Simulation summary

Compound & Symmetry & Theory & net magnetic moment μ [μB/atom] \\
\hline
CF2O & #113 & r2SCAN+rVV10 & 0.00 \\